Computed values

According to r2SCAN, a regular As-As bond with added 2 F near the interface of Al2O3 on As-terminated In0.5Ga0.5As(001) (1.2 Å into the In0.5Ga0.5As from interface 2, the lower As-terminated (001) face of In0.5Ga0.5As against Al2O3) (remark: one site in one model; the passivant doesn't stay bonded at the defect; includes a wider rearrangement of the stack; the same calculation in HSE06 missed its lab check) has a -1/-2 CTL relative to the In0.5Ga0.5As VBM of 0.15 eV.